Calculated properties

We ran r²SCAN+rVV10 on TaCl5 adsorbed on the clean Ti(0001) surface (intact molecule, surface coverage 0.84 nm^-2) (remark: the slab's magnetism is unchecked; the slab's magnetism is probably much exaggerated; at best metastable, as a reacted form is lower in r2SCAN+rVV10) and found that its min. d(Ta–Ti), adsorbate Ta to surface Ti is 2.58 Å, its min. d(Cl–Ti), adsorbate Cl to surface Ti is 2.48 Å and its largest-magnitude change in Ta-Cl bond length on adsorption (signed) is 0.329 Å.